Computed values

At the r2SCAN+rVV10 level, GaSr2H7 (#84) shows a volume of 12.9 A^3/atom.
According to DFT-r2SCAN, IrThSb (#216) has a volume of 25.5 A^3/atom.
At the r2SCAN+rVV10 level, SnPm3Se2 (#71) shows a volume of 27.9 A^3/atom.
According to r2SCAN+rVV10, LiBiI4O12 (#9) has a volume of 14.8 A^3/atom.
According to DFT-r2SCAN, Ru2Ca (#227) has a volume of 17.9 A^3/atom.
According to rev-vdW-DF2, (S2Cl2)(I2) (C2/c) has a volume of 36.5 A^3/atom.
At the r2SCAN+rVV10 level, Cs5CuI4 (P4/m) shows a volume of 45.4 A^3/atom.
According to r2SCAN+rVV10, SnSr2Se4 (#122) has a volume of 34.6 A^3/atom.